First-principles data

In2O3(111) (bixbyite, fluorinated, bridging F at 3.4 nm⁻²), surface O atom (bonded to 3 In; 0.6 Å below the surface's top heavy atom; one of 9 alike) / r2SCAN+rVV10 / shortest bond length O-In 2.11 Å / longest bond length O-In 2.15 Å